Computed values

With r²SCAN+rVV10, we obtain for Re on Ga's site in zinc-blende GaSb in F-43m a d_min(Re–Sb), q = 0 of 2.58 Å, a displacement of Re from the lattice site in charge state 0 of 0.06 Å, a d_min(Re–Sb), q = -1 of 2.56 Å and a displacement of Re from the lattice site in charge state -1 of 0.09 Å.